Calculated properties

[HSE] K2Ag2TiSe4 in C222, neutral Ti vacancy, 36-atom cell, from the pure elements (remark: doubtful: it includes the strain energy of another functional's geometry): ΔEf = 7.73 eV
[BEEF-vdW] LaZr2Ir2 in I4/mmm: electronic density of states near the Fermi level (within about 0.2 eV) = 0.781 states/eV per atom
[HSE] Bi2Te3-type indium(III) telluride in R-3m, substitutional Se on the In site (Se_In), 1 in 14 (remark: doubtful: it includes the strain energy of another functional's geometry): ΔE_sub = 1.19 eV
[SevenNet-0 (machine-learned potential)] Hf8FeCoZn2 in I4/mmm: volume = 18.8 Å³ per atom
[GGA-PBEsol] Ba2CoPtO6 in Fm-3m, substitutional Cd on the Co site (Cd_Co), 1 in 4 (remark: not the ground state): electronic density of states near the Fermi level (within about 0.4 eV) = 0.629 states/eV per atom, spin polarization near EF = -56.42 %, total spin moment per cell = 16.98 μB, largest atomic spin magnetic moment = 2.764 μB
[HSE] strontium nitride hydride in P-3m1: shear modulus (VRH average) = 23.02 GPa, modulus of elasticity (Hill average) = 57.98 GPa, C11 = 100.3 GPa, C12 = 35.97 GPa, C13 = 2.23 GPa, C33 = 86.86 GPa
[r²SCAN+SOC] HfTa3Si2 in Fmm2, (110) surface, 4.4 Å film (remark: doubtful: it includes the strain energy of another functional's geometry): specific surface energy = 2.40 J m⁻²
[rev-vdW-DF2] Ti6Rh7Al16 in Fm-3m, substitutional Ge on the Al site (Ge_Al) (9-fold site), 1 in 16 (remark: doubtful: it includes the strain energy of another functional's geometry): ΔE_sub = 0.16 eV
[PET-OMat-S (machine-learned potential)] CuHgInTe3 in Cm: shear modulus (VRH average) = 15.79 GPa, modulus of elasticity (Hill average) = 41.68 GPa, VRH Poisson's ratio = 0.320, polycrystalline P-wave velocity = 3.053 km/s, shear sound speed (polycrystalline) = 1.572 km/s, elastic Debye temperature θD = 163.4 K
[r²SCAN] ScTi3Fe8 in R3m, Cr substituting for Fe (site 1 of 4), 1 in 24 (remark: doubtful): electronic density of states near the Fermi level (within about 0.4 eV) = 0.621 states/eV per atom, spin polarization near EF = -6.61 %, total spin moment per cell = 37.09 μB, largest atomic spin magnetic moment = 2.576 μB
[r²SCAN] CsRbCu2F6 in I422 (remark: doubtful: two programs disagree under PBEsol): lattice parameter along the a axis = 6.253 angstrom
[PET-MAD-S 1.6 (machine-learned potential)] CaBi in P4/mmm, (110) surface, 13.1 Å film: specific surface energy = 0.49 J m⁻²
[SOGGA] CaPtZn3 in Cmcm, (110) surface, 20.5 Å film: calculated Eg = 0.00 eV
[HISS] B2 ruthenium aluminide: electronic density of states near the Fermi level (within about 0.4 eV) = 0.526 states/eV per atom
[r²SCAN+D3(BJ)] UO2F2 in R-3m, sheet, 3 layers: hole effective mass (harmonic mean over directions) = 4.848 m_0
[SCAN] AlB2-type tungsten diboride: electronic density of states near the Fermi level (within about 0.4 eV) = 0.441 states/eV per atom
[HSE] Ba3CuIn in C2/m, (010) surface, 8.6 Å film: electronic density of states near the Fermi level (within about 0.2 eV) = 0.851 states/eV per atom
[HSE] TiTaCN in R3m, (11-20) surface, 6.1 Å film: E_vac − EF = 3.79 eV
[optB88-vdW] TiPd12Sn3 in P4/mmm, neutral Pd vacancy (V_Pd) (site 5 of 5), 32-atom cell: electronic density of states near the Fermi level (within about 0.4 eV) = 0.340 states/eV per atom
[HSE] Cd2HgTe3 in Pmn21, (100) surface, 9.2 Å film: mean nearest-neighbour distance = 2.782 angstrom, slab thickness d between the centres of the outermost atoms = 7.472 angstrom, smallest interatomic separation = 2.768 angstrom
[GGA-PBEsol] Ti4Mo in I4/m, (100) surface, 7.2 Å film: electronic density of states near the Fermi level (within about 0.2 eV) = 1.437 states/eV per atom
[r²SCAN] BaCuBSe3 in C2/m, (100) surface, 5.1 Å film: E_vac − E_CBM = 2.83 eV
[SevenNet-0 (machine-learned potential)] Ti3IrCo2 in P-3m1: bulk modulus K = 170 GPa
[r²SCAN] Li2TlCl3 in P-4m2: volume = 23.1 Å³ per atom
[OFR2] Rh2CuGe in Fm-3m, neutral Cu antisite on the Ge site (Cu_Ge), 32-atom cell, from the pure elements (remark: doubtful: it includes the strain energy of another functional's geometry): ΔEf = 1.52 eV
[GGA-PBEsol] CaCo5 in P6/mmm, La substituting for Ca, 1 in 6: ΔE_sub = -0.64 eV
[r²SCAN] shcherbinaite (vanadium pentoxide), (100) surface, 8.8 Å film: E_vac − E_CBM = 5.70 eV; vs expt.: V2O5 (Pmmn): electron affinity = 6.46 eV
[GGA-PBEsol] AcAuAsH in P3m1, substitutional Pb on the Au site (Pb_Au), 1 in 8 (remark: doubtful): ΔE_sub = 2.45 eV
[HISS] Sn2OFBr in Cmme, (110) surface, 5.1 Å film (remark: doubtful: it includes the strain energy of another functional's geometry): specific surface energy = 0.05 J m⁻²
[HSE12s] PdSnS4 in P2/m, isolated sheet, 2 layers (remark: doubtful: this k-mesh is coarse for a metal): VBM depth below vacuum = 7.00 eV
[rMS-RPBEl] Ni6InSb in P-6m2, neutral Sb antisite on the Ni site (Sb_Ni) (site 1 of 2), 24-atom cell: electronic density of states near the Fermi level (within about 0.4 eV) = 0.741 states/eV per atom
[r²SCAN] Hf2TiSnZn2N2 in Amm2: formation energy from the elements = -0.48 eV/atom